DFT results

DFT (r2SCAN) gives tetragonal Pt2Cu2Al [I4/mmm] a B0 of 196 GPa. hybrid DFT (HSE06) predicts that orthorhombic AgSbS [Pmn2_1] has a computed band gap Eg of 0.00 eV.